DFT results

Rh(acac)(cod) adsorbed on Rh(111) precovered with 4.5 C2H5 per nm², 1.57 nm² cell, acac: acetylacetonate, cod: 1,5-cyclooctadiene by r2SCAN+rVV10//rev-vdW-DF2 (remark: the same calculation in rev-vdW-DF2 missed its lab check on clean surfaces; the slab's lower magnetic state isn't used) → binding energy to the surface (negative if bound) -1.02 eV
NH-precovered Mo(110) (12.5 NH per nm²) with adsorbed H<sub>2</sub>, 1.12 nm² cell by RPBE//rev-vdW-DF2 (remark: the same calculation in rev-vdW-DF2 missed its lab check on clean surfaces) → binding energy to the surface (negative if bound) 0.01 eV
HCOOH adsorbed on hydroxylated m-HfO<sub>2</sub>(001), 7.6 bridging OH nm⁻², coverage 0.95 per nm², intact by rev-vdW-DF2//r2SCAN+rVV10 (remark: not checked against measurements; at best metastable, as a reacted form is lower in r2SCAN+rVV10) → ΔE<sub>ads</sub> (negative means binding) -1.10 eV
H<sub>2</sub> on Ru(10-15) with 1.8 chd nm⁻² preadsorbed, 1.69 nm² cell, chd: 1,3-cyclohexadiene by r2SCAN+rVV10//rev-vdW-DF2 (remark: the same calculation in rev-vdW-DF2 missed its lab check on clean surfaces; an adsorbed state may be short-lived; it may split as it lands) → binding energy to the surface (negative if bound) -0.71 eV
fluorinated wz-ZnO(10-10) (11.9 F/nm²) with adsorbed AsH<sub>3</sub>, coverage 0.75 per nm², intact by ωB97M-V//r2SCAN+rVV10 (remark: not checked against measurements; the surface is metastable, as it has a lower form) → ΔE<sub>ads</sub> (negative means binding) -0.50 eV
I(ads) on Ir(111) precovered with acac (C5H7O2) at 3.1 ligands/nm², 1.61 nm² cell, acac: acetylacetonate by rev-vdW-DF2 (remark: this method missed its lab check on clean surfaces; the layer has a lower arrangement that the search missed; the search may have missed a lower arrangement of the layer) → binding energy to the surface (negative if bound) -2.65 eV
SiMe3Cl adsorbed on GaN(10-10), with one F on each top Ga and one H on each top N, coverage 1.01 per nm², intact by r2SCAN+rVV10 (remark: not checked against measurements; at best metastable, as a reacted form is lower in r2SCAN+rVV10) → ΔE<sub>ads</sub> (negative means binding) -0.69 eV
PH<sub>3</sub> on unterminated Si(111)-(2×2) adatom/rest-atom surface, coverage 0.65 per nm², intact by HSE06-D3//r2SCAN+rVV10 (remark: the same calculation in r2SCAN+rVV10 missed its lab check; the gap nearly closes, so it's sensitive to the cell and method) → ΔE<sub>ads</sub> (negative means binding) -0.83 eV